Computed values

Task: estimate the HSE06 on r2SCAN geometries result for an O atom (neighbours Ga at 1.88 Å (which has 4 O), Zn at 1.98 Å (3 O), Zn at 2.04 Å (4 O), In at 2.37 Å (5 O); 3.19 Å from the defect) at an O vacancy (charge +1; the missing O was bonded to 1 In and 2 Zn; nearest metals Zn at 1.9 Å, Zn at 2.0 Å, In at 2.7 Å, Ga at 3.6 Å and Zn at 3.6 Å) in amorphous InGaZnO4 (cooled at 270 K/ps) (remark: a learned potential made the glass; this form is never the stable one in HSE06).
Answer: net s spin on the atom (in its PAW sphere) 0.006 electrons and net p spin on the atom (in its PAW sphere) 0.043 electrons